Ba3Cu2Sn4 (C2/m, monoclinic), 119Sn Mössbauer spectrum / DFT (r2SCAN) / mean isomer shift against CaSnO3 or SnO2 1.97 mm/s
Ba3Zn2Ge3 (Cmcm, orthorhombic) / DFT (r2SCAN) / sunlight absorbed by an opaque piece 49 % / daylight through a 10 nm film 18 % / width of hyperbolic range 0.00 eV / mean interband ε2 from 800 to 2500 nm 14